Simulation summary

Crystal, Symmetry, Case, Functional, Remark, Calculated band gap [eV], experiment
Bi₂Sb₄S₄Te₅, "Cm, No. 8", "atomically thin sheet, 1-layer", HSE12+SOC, -, 0.65, -
TaSn2S3Te3, Cm, -, MVS, -, 0.00, -
α-OsP₄, -, -, DFT-HSE06, -, 1.31, "band gap = 0.4 eV (r, CdP4 type, powder, 300 to 500 K, thermal gap, twice the resistivity activation energy, resistivity vs temperature)"
(112̄0)-oriented GdZnPO surface, "R3̄m, No. 166", 5.8 Å thick film, DFT-HSE06, -, 1.83, -
Sc2Ge2Se5, Cm, "(010) surface, 10.9 Å film", HISS, -, 2.43, -
(001)-oriented TiNiSi-type LaPdSn surface, -, 7.9 Å thick film, r2SCAN+SOC, -, 0.00, -
V3Cr4, R3m, "(11-20) surface, 8.1 Å film", HISS, -, 0.00, -
anatase TiO₂, "I4₁/amd, No. 141", -, DFT-HSE06, -, 3.61, "band gap = 3.2 eV (anatase, bulk value)"
CoPSe, "Pbca, No. 61", -, DFT-HSE06, -, 1.45, -
W3GaAl3Ge2, C2, -, DFT-HSE06, -, 0.00, -
(110)-oriented RuRh₂Pt surface, "P4mm, No. 99", 7.6 Å thick film, DFT-r2SCAN, -, 0.00, -
Ni₂Cu₂AlIn₂, "Amm2, No. 38", -, r2SCAN+rVV10, -, 0.00, -
CaMgP₂Se₆, "R3, No. 146", -, rev-vdW-DF2, -, 2.05, -
Rh₅Zn, -, "film, in (101) orientation,, film thickness ~10 Å, {331}-oriented with respect to the parent cubic axes, Ir in place of the outermost Rh", DFT-r2SCAN, -, 0.00, -
LaPt₄, "I4/mmm, No. 139", -, DFT-HSE06, -, 0.00, -
(112̄0)-oriented IrCo₂Ni surface, "P6̄m2, No. 187", 7.8 Å thick film, DFT-r2SCAN, -, 0.00, -
(112̄0)-oriented BaCaNi₄Ge₂ surface, "P6̄m2, No. 187", 6.1 Å thick film, DFT-HSE06, -, 0.00, -
BaIr4Ge6, I-42m, "(001) surface, 9.0 Å film", HSE12, -, 0.00, -
KTlCl2, Fm-3m, "(110) surface, 10.6 Å film", DFT-PBEsol, -, 3.61, -
Fe₄Pd₃Pt₂, "Imm2, No. 44", -, DFT-r2SCAN, -, 0.00, -
Ta3Mo, Fm-3m, -, PBEsol+DMFT, -, 0.00, -
(010)-oriented PbS surface, "P2₁/m, No. 11", 8.0 Å thick film, DFT-HSE06, -, 1.82, bulk PbS (phase not stated): band gap = 0.41 eV (bulk value)
Fr4OCl2, -, "(100) film, about 14 Å thick (on the ordered crystal's own axes)", DFT-HSE06, -, 1.34, -
Ca₂PdPtIn, "C2, No. 5", -, DFT-HSE06, -, 0.00, -
V₅WRu₄, "P4/mmm, No. 123", -, MVS, -, 0.00, -
Cu₂Ge, "P4/nmm, No. 129", -, HISS, -, 0.00, -
Pb₄At₇I, "Cm, No. 8", -, r2SCAN+rVV10, -, 1.93, -
(001)-oriented WRu₁₂ surface, "Im3̄, No. 204", 7.1 Å thick film, DFT-r2SCAN, -, 0.00, -
SrAg₂S₂, "I4/mmm, No. 139", -, DFT-r2SCAN, -, 1.12, -
(010)-oriented PtGeTe surface, "Pca2₁, No. 29", 12.6 Å thick film, DFT-r2SCAN, doubtful: the gap is so narrow that the bands may be crossed or inverted, 0.08, -
(110)-oriented PdCuZnAl surface, "P4mm, No. 99", 8.6 Å thick film, HISS, -, 0.00, -
(112̄0)-oriented ordered Rb₀.₅K₂.₅As surface, "P3m1, No. 156", 8.7 Å thick film, DFT-r2SCAN, doubtful: the gap is so narrow that the bands may be crossed or inverted, 0.09, -